Computed values

| compound | space group | system | method | remark | formation energy [eV] |
|---|---|---|---|---|---|
| Y4Ga3Al | Pmm2 | neutral yttrium vacancy (V_Y) (next to 2 Al and 5 Ga), 32-atom cell, from the pure elements | r2SCAN+SOC | doubtful: it includes the strain energy of another functional's geometry | 3.56 |
| SrAuSi | P63/mmc | neutral antisite silicon on the gold sublattice (Si_Au), 24-atom cell, from the pure elements | r²SCAN | - | -0.03 |
| Ag3AsSe4 | P-43m | neutral antisite silver on the selenium sublattice (Ag_Se), 32-atom cell, from the pure elements | r²SCAN | - | 0.99 |
| HfZrRuRh | F-43m | neutral Zr-on-Hf antisite, 32-atom cell, from the pure elements | HSE | doubtful: it includes the strain energy of another functional's geometry | 0.19 |
| Y2TeSe | P4mm | neutral Se-on-Te antisite, 32-atom cell, from the pure elements | r2SCAN+SOC | doubtful: it includes the strain energy of another functional's geometry | -1.01 |
| Cd7ZnS6Se2 | P3m1 | neutral sulfur vacancy (V_S) (site 6 of 6), 48-atom cell, from the pure elements | GGA-PBEsol | - | 2.74 |
| Pd2CuSn | P4/mmm | neutral Sn-on-Cu antisite, 32-atom cell, from the pure elements | GGA-PBEsol | - | 0.96 |
| InAl2As3 | P1 | neutral antisite aluminum on the indium sublattice (Al_In) (site 2 of 2), 24-atom cell, from the pure elements | optPBE-vdW | doubtful: it includes the strain energy of another functional's geometry | -0.96 |
| Na4NpO5 | I4/m | neutral antisite neptunium on the sodium sublattice (Np_Na), 30-atom cell, from the pure elements | GGA-PBEsol | - | -1.02 |
| TaNb2 | Cmmm | neutral hydrogen interstitial (H_i), 24-atom cell, Ta-rich | PET-OMAD-S (machine-learned potential) | - | -0.45 |
| InGa4NAs4 | Cm | neutral antisite indium on the gallium sublattice (In_Ga) (site 3 of 4), 30-atom cell, from the pure elements | r²SCAN | - | 0.47 |
| SrRu2IrGa4 | R-3m | neutral Sr vacancy, 32-atom cell, from the pure elements | r²SCAN | - | 3.52 |
| Sc6PtSn2 | P31m | neutral platinum interstitial (Pt_i), 27-atom cell, from the pure elements | HSE | doubtful: it includes the strain energy of another functional's geometry | -0.94 |
| BeCd2Zn5Te8 | R3m | neutral antisite tellurium on the cadmium sublattice (Te_Cd) (site 2 of 2), 48-atom cell, from the pure elements | r2SCAN+D3(BJ) | - | 2.84 |
| RuGa2Al6 | P31m | neutral Ru-on-Al antisite (13-fold site), 27-atom cell, from the pure elements | r2SCAN-L | doubtful: it includes the strain energy of another functional's geometry | -0.26 |
| TaNb14Rh | P4/mmm | neutral antisite rhodium on the niobium sublattice (Rh_Nb) (site 5 of 5), 32-atom cell, from the pure elements | GGA-PBEsol | - | -0.80 |